{"formula": "(010) BiLuO6Sr2 surface", "sg": "P2_1/c, no. 14", "case": "5.9 Å film", "xc": "r²SCAN+D4", "calculated energy gap [eV]": 1.41}
{"formula": "(110) Ag2Ta3 surface", "sg": "I4/mmm, no. 139", "case": "7.1 Å film", "xc": "HISS", "calculated energy gap [eV]": 0.00}
{"formula": "(110) ordered TlBr0.8I0.2 surface", "sg": "I4/mmm, no. 139", "case": "10.0 Å film", "xc": "r2SCAN", "calculated energy gap [eV]": 2.64}
{"formula": "(100) Cu8Ge surface", "sg": "I4/mmm, no. 139", "case": "11.4 Å film", "xc": "HSE06", "calculated energy gap [eV]": 0.00}
{"formula": "Pt2Ni3Al5", "sg": "P4/mmm", "case": "(110) surface, 6.3 Å film", "xc": "PBEsol+DMFT", "calculated energy gap [eV]": 0.00}
{"formula": "Au4InPd", "sg": "C2/m, no. 12", "xc": "HSE06", "calculated energy gap [eV]": 0.00}
{"formula": "(11-20) Co2Hf3NiSi3 surface", "sg": "P3m1, no. 156", "case": "7.9 Å film", "xc": "r²SCAN+rVV10", "calculated energy gap [eV]": 0.00}
{"formula": "trigonal Na3InCl6", "sg": "P-31c", "xc": "r2SCAN", "calculated energy gap [eV]": 4.54}
{"formula": "Ni5SiSe2", "sg": "I4/mmm", "case": "sheet, 1 layer", "xc": "r2SCAN", "calculated energy gap [eV]": 0.00}
{"formula": "Al2BCu4InS8", "sg": "C2, no. 5", "xc": "B3PW91", "calculated energy gap [eV]": 3.00}
{"formula": "CaBe2Ge2-type Pd2Sb2Sr", "xc": "HSE06", "calculated energy gap [eV]": 0.00, "expt.": "band gap = 0 eV (CaBe2Ge2 type, a metal, no gap)"}
{"formula": "Ca2LaY", "sg": "P4mm", "xc": "HSE12s+SOC", "calculated energy gap [eV]": 0.00}
{"formula": "(100) Ge2HfNi surface", "sg": "P4/nmm, no. 129", "case": "5.7 Å film", "xc": "HISS+SOC", "calculated energy gap [eV]": 0.00}
{"formula": "(001) Al4FeLa surface", "sg": "Pmma, no. 51", "case": "13.8 Å film", "xc": "r2SCAN", "calculated energy gap [eV]": 0.00}
{"formula": "tetragonal IrTi", "xc": "HSE06", "calculated energy gap [eV]": 0.00, "expt.": "IrTi (phase not stated): band gap = 0 eV (a metal, no gap)"}
{"formula": "(101) Cl2Cs2F4Se surface", "sg": "I4/m, no. 87", "case": "17.4 Å film", "xc": "HISS+SOC", "calculated energy gap [eV]": 4.35}